DFT results

compound  space group  method  result  measured
CaNiP2O7  P2_1/c  r2SCAN+U  mass density 3.46 g/cm3; energy above the convex hull of competing phases 6 meV/atom  -
LaRh  P6_3/mmc  DFT (r2SCAN)  mass density 6.82 g/cm3; energy above the convex hull of competing phases 429 meV/atom; E_coh 5.07 eV atom⁻¹; density of states at the Fermi energy 0.10 per eV per atom  -
Cd2P2Se6  R-3  r2SCAN+rVV10  mass density 5.08 g/cm3; E_coh 3.00 eV atom⁻¹  density = 5.03 g/cm³ (rhombohedral, experimental density)
CsNi3Ge2Si2  R-3m  r2SCAN+rVV10  mass density 5.69 g/cm3; energy above the convex hull of competing phases 138 meV/atom; E_coh 4.43 eV atom⁻¹; density of states at the Fermi energy 0.33 per eV per atom  -
Zr4In2GaN2  P3m1  DFT (r2SCAN)  mass density 7.13 g/cm3; energy above the convex hull of competing phases 71 meV/atom; E_coh 5.53 eV atom⁻¹; density of states at the Fermi energy 0.35 per eV per atom  -
LaB2C  Pmma  DFT (r2SCAN)  mass density 5.52 g/cm3; energy above the convex hull of competing phases 78 meV/atom; E_coh 6.45 eV atom⁻¹; density of states at the Fermi energy 0.30 per eV per atom  -
Ba3MoO6  P1  DFT (r2SCAN)  mass density 6.20 g/cm3; energy above the convex hull of competing phases -11 meV/atom; E_coh 5.70 eV atom⁻¹  -
Cu12Hg5BeSn6Se18S6  P1  HSEsol  mass density 6.26 g/cm3; energy above the convex hull of competing phases 18 meV/atom  -
Mn5FeN2  Cmmm  DFT (r2SCAN)  mass density 6.37 g/cm3; energy above the convex hull of competing phases 42 meV/atom; E_coh 4.13 eV atom⁻¹; density of states at the Fermi energy 0.30 per eV per atom  -
Ti7MoN8  P6_3/mmc  DFT (r2SCAN)  mass density 5.91 g/cm3; energy above the convex hull of competing phases 44 meV/atom; E_coh 6.52 eV atom⁻¹; density of states at the Fermi energy 0.46 per eV per atom  -
HgCdSi2As4  Pc  DFT (r2SCAN)  mass density 5.79 g/cm3; energy above the convex hull of competing phases 19 meV/atom; E_coh 2.91 eV atom⁻¹  -
Sc4Hf3ZrFe16  R3m  DFT (r2SCAN)  mass density 8.08 g/cm3; energy above the convex hull of competing phases 1 meV/atom; E_coh 5.03 eV atom⁻¹; density of states at the Fermi energy 0.35 per eV per atom  -